Computed values

At the r²SCAN with half a core hole level, an O atom (neighbours Ga at 1.87 Å (which has 5 O), In at 2.19 Å (5 O), In at 2.19 Å (6 O)) in amorphous In-Ga mixed oxide with a molar In-to-Ga ratio of 2:1 (pristine, quenched model 3, 1 eV broadening, energies calibrated against the measured ZnO peak) (remark: not checked against measurements; a learned potential made the glass) shows an O K-edge XANES peak height (absolute cross section, peak 1 of 3) of 1.03 Mb, an absolute height of the 2nd of 3 peaks in the oxygen K-edge absorption spectrum of 0.95 Mb and an absolute height of the 3rd of 3 oxygen K-edge absorption peaks of 0.98 Mb.